First-principles data

[DFT-r2SCAN] CsLu(BH4)4 (I41/a): formation energy = -0.36 eV/atom
[DFT-r2SCAN] FePt12In3 (No. 123): formation energy = -0.40 eV/atom
[DFT-r2SCAN] Ba12Au6Al (No. 204): formation energy = -0.50 eV/atom
[r2SCAN+U+rVV10] KTlCuBr4 (No. 2): formation energy = -1.00 eV/atom
[DFT-r2SCAN] MgIr2Si (No. 123): formation energy = -0.63 eV/atom
[r2SCAN+U] Ca2CeMoO6 (No. 14): formation energy = -3.04 eV/atom
[r2SCAN+U] Cu2NiF6 (No. 15): formation energy = -1.91 eV/atom
[r2SCAN+rVV10] KAg2RhCl8 (No. 2): formation energy = -0.94 eV/atom